Computed values

Q: What does TASK give for a sheet of PbO (space group P63mc) (2 layers) (remark: doubtful)?
A: The electron affinity is 1.06 eV.

Task: estimate the r2SCAN result for the (001) surface of Pb3S2Se (space group Immm) (12.7 Å film).
Answer: electron affinity 3.25 eV

Task: estimate the HISS+SOC result for ordered Ga₀.₅Al₀.₅Sb(110) (space group #122) (13.0-Å-thick slab).
Answer: electron affinity 3.90 eV

Q: What does HSE06 give for a (010) film of CaZrO3 (about 10 Å thick (on the ordered crystal's own axes), with Mg for the outermost Ca)?
A: The electron affinity is 1.97 eV.

Task: estimate the r2SCAN result for Ca₂WO₅(001) (space group #5) (5.4-Å-thick slab).
Answer: electron affinity 1.77 eV

Task: estimate the optB86b-vdW result for a selenium dopant on a sulfur site in a sheet of ZrS₂ (zirconium disulfide) (5.56% Se doping).
Answer: electron affinity 5.35 eV

Task: estimate the HISS result for the (100) surface of YHOSe (space group P21/m) (20.6 Å film).
Answer: electron affinity 2.48 eV

Q: What does r2SCAN give for Na₃BrI₂(110) (space group #139) (9.4-Å-thick slab)?
A: The electron affinity is 1.68 eV.

Task: estimate the LDA result for BeHgS₂(112̄0) (space group #160) (9.3-Å-thick slab).
Answer: electron affinity 4.50 eV

Q: What does r²SCAN+rVV10 give for the (010) surface of BaBi2O6 (space group Fddd) (4.0 Å film)?
A: The electron affinity is 5.10 eV.

Q: What does r²SCAN+D4 give for B₄P₂AsSb(112̄0) (space group #160) (6.7-Å-thick slab)?
A: The electron affinity is 4.78 eV.

Task: estimate the HSE06 result for the (100) surface of stannite Cu2HgGeTe4 (space group I-42m) (12.3 Å film).
Answer: electron affinity 4.56 eV